[r2SCAN meta-GGA] LiPdIrF6 (space group #163): effective mass of electrons = 45.00 mₑ
[r2SCAN+rVV10] Ba2BiI (space group #166): effective mass of electrons = 0.39 mₑ
[r2SCAN+rVV10] Zr2I3Cl3 (space group P-62m): effective mass of electrons = 2.00 mₑ
[r2SCAN+U] Pb2MnWO6 (space group #225): effective mass of electrons = 1.20 mₑ
[r2SCAN meta-GGA] Tl3Zn2SnF9 (space group #164): effective mass of electrons = 1.00 mₑ
[r2SCAN meta-GGA] SrGaOsO5 (space group #15): effective mass of electrons = 1.70 mₑ
[r2SCAN+rVV10] C12H9ClN2O4 (space group #2): effective mass of electrons = 4.70 mₑ
[r2SCAN meta-GGA] Cs2LiYF6 (space group #225): effective mass of electrons = 0.49 mₑ
[r2SCAN+rVV10] C22H17As (space group P21): effective mass of electrons = 3.00 mₑ
[r2SCAN meta-GGA] K4La3InO8 (space group #166): effective mass of electrons = 0.42 mₑ
[r2SCAN+rVV10] FrNa5As2 (space group #71): effective mass of electrons = 0.10 mₑ
[r2SCAN+U+rVV10] Cr2O5 (space group Cmcm): effective mass of electrons = 11.00 mₑ